{"formula": "RhSbS", "sg": "P213", "case": "(001) surface, 12.0 Å film", "xc": "LDA", "conduction band minimum below the vacuum level [eV]": 4.85}
{"formula": "Hf3S2Se6Ti", "sg": "No. 12", "case": "2D sheet, 1L", "xc": "LDA", "conduction band minimum below the vacuum level [eV]": 5.49}
{"formula": "BeNaP(100) slab", "sg": "No. 129", "case": "film 9.4 angstroms in thickness", "xc": "PBEsol", "conduction band minimum below the vacuum level [eV]": 2.51}
{"formula": "As2GaIn3N2(010) slab", "sg": "No. 8", "case": "film 9.6 angstroms in thickness", "xc": "HISS", "conduction band minimum below the vacuum level [eV]": 4.25}
{"formula": "BeCsF3(100) slab", "sg": "No. 19", "case": "film 7.2 angstroms in thickness", "xc": "HSE06", "conduction band minimum below the vacuum level [eV]": 0.56}
{"formula": "BiScTe3", "sg": "No. 160", "case": "2D sheet, 1L", "xc": "rev-vdW-DF2", "remark": "doubtful", "conduction band minimum below the vacuum level [eV]": 4.75}
{"formula": "α-LiN3(010) slab", "case": "film 6.6 angstroms in thickness", "xc": "TASK", "conduction band minimum below the vacuum level [eV]": 0.78}
{"formula": "TeZn(010) slab", "sg": "No. 59", "case": "film 13.2 angstroms in thickness", "xc": "PBEsol+D3(BJ)", "conduction band minimum below the vacuum level [eV]": 3.70, "observed": "TeZn (zincblende, F-43m): electron affinity = 3.53 eV"}
{"formula": "BiSSbTe2", "sg": "No. 8", "case": "2D sheet, 2 ML", "xc": "rev-vdW-DF2", "remark": "doubtful", "conduction band minimum below the vacuum level [eV]": 4.31}
{"formula": "CsHO", "sg": "Pnma", "case": "(100) surface, 11.0 Å film", "xc": "HSE06", "conduction band minimum below the vacuum level [eV]": 0.62}
{"formula": "CdInSbSe", "case": "slab cut parallel to the (11-20) plane, approximately 9 Å thick, indexed in the unit cell of the ordered structure", "xc": "HISS+SOC", "conduction band minimum below the vacuum level [eV]": 3.65}
{"formula": "O3Sn2Zn", "sg": "No. 31", "case": "2D sheet, 1L", "xc": "r2SCAN", "conduction band minimum below the vacuum level [eV]": 2.98}